DFT results

r2SCAN+U gives HgMoO₄ in Cmcm a bulk modulus of 18 GPa.
r2SCAN+rVV10 gives CsHf16C12Sb8 in P-3m1 a bulk modulus of 64 GPa.